trigonal BiPO4 (0001)/rhombohedral RbLuSe2 (0001) was studied in r2SCAN+rVV10, where its interfacial work of separation equals 0.55 J m-2, its minimum interfacial distance equals 2.75 Å and its interface dipole potential equals 3.79 eV.

Within r2SCAN+rVV10, Pt3Sn (111)/MoB2 (01−12) is found to have an interfacial work of separation of 3.51 J m-2, an adhesion work (no more than twice the surface energy of the metal) of 3.42 J m-2, a Young contact angle θY of 0 degrees and an interfacial spacing d of 1.77 Å.

Within r2SCAN+rVV10, cubic YSe (100)/1T'-MoTe2 (001) is found to have an interfacial work of separation of 0.88 J m-2, a minimum interfacial distance of 3.02 Å and a Φ(YSe) − Φ(MoTe2) of -2.07 eV.

Pb (001)/Ta2Si (101) was studied in r2SCAN+rVV10, where its interfacial work of separation equals 1.86 J m-2, its adhesion work (no more than twice the surface energy of the metal) equals 0.93 J m-2, its Young contact angle θY equals 0 degrees and its interfacial spacing d equals 2.08 Å.

cubic HfN (100)/B2 HoMg (110) was studied in r2SCAN+rVV10, where its interfacial work of separation equals 2.37 J m-2, its minimum interfacial distance equals 2.38 Å and its Φ(HfN) − Φ(HoMg) equals -1.58 eV.

Within r2SCAN+rVV10, Sn (100)/NbC (110) is found to have an interfacial work of separation of 2.22 J m-2, an adhesion work (no more than twice the surface energy of the metal) of 1.19 J m-2, a Young contact angle θY of 0 degrees and an interfacial spacing d of 2.30 Å.

Heusler Co2FeSi (100)/monoclinic Al2O3 (100) was studied in r2SCAN+rVV10 (remark: this method failed a lab check: work of separation), where its interfacial work of separation equals 1.72 J m-2.

Cu (001)/Sn-ended CaSnO3 (010) was studied in r2SCAN+rVV10 (remark: this method failed a lab check: a work of adhesion's change between two substrates), where its interfacial work of separation equals 1.71 J m-2, its adhesion work (no more than twice the surface energy of the metal) equals 1.71 J m-2 and its Young contact angle θY equals 99 degrees.

Within r2SCAN+rVV10, β-KBiS2 (10-11)/trigonal HfS2 (0001) is found to have an interfacial work of separation of 0.19 J m-2, a minimum interfacial distance of 3.12 Å and an interface dipole potential of -0.60 eV.

Within r2SCAN+rVV10, tetragonal FePt (100)/hexagonal LaCu2 (10-10) is found to have an interfacial work of separation of 4.20 J m-2, a minimum interfacial distance of 2.40 Å and a Φ(FePt) − Φ(LaCu2) of 0.49 eV.

Within r2SCAN+rVV10, trigonal Te (10-10)/monoclinic As2Te3 (201) is found to have an interfacial work of separation of 0.25 J m-2, a minimum interfacial distance of 3.45 Å and an interface dipole potential of 0.07 eV.

Within r2SCAN+rVV10, NiAs-type RhTe (10-10)/antifluorite Ir2P (110) is found to have an interfacial work of separation of 2.22 J m-2, a minimum interfacial distance of 2.61 Å and a Φ(RhTe) − Φ(Ir2P) of -0.35 eV.